{"formula": "low-density a-InGaZnO₄ (ρ = 5.24 g/cm³)", "case": "In atom (bonded to 5 O; to 6 O without the defect; 3.81 Å from the defect) at interstitial H (charge -1; as H on metal; nearest metals Ga at 1.6 Å, Zn at 2.4 Å, Zn at 2.4 Å, Zn at 2.8 Å and In at 3.0 Å)", "xc": "DFT (r2SCAN)", "remark": "such values missed their lab check, which had only other elements; a learned potential made the glass; usually not the lowest form at this charge", "¹¹⁵In quadrupole coupling C_Q (eQV_zz/h) [MHz]": 156, "quadrupole asymmetry parameter η": 0.53}